Simulation summary

1. CaNiAgGe(100) surface [#129], film thickness 7.9 Å: r2SCAN average DOS within approximately ±0.2 eV of the Fermi level 0.389 states/eV per atom